Calculated properties

Q: What does r2SCAN+rVV10 give for Ti5 cluster adsorbed on monolayer MoTe2 (lowest-energy 3D or upright configuration)?
A: The shortest Ti-Ti bond length in the cluster is 2.50 angstrom, the d_min(Te_surf) is 2.71 angstrom, the cluster charge by Bader (QTAIM) partitioning is 2.17 e, the net Hirshfeld spin moment of the cluster is 5.6 μ_B and the adhesion energy of the cluster to the support, without cluster relaxation energy (positive = attractive) is 5.12 eV.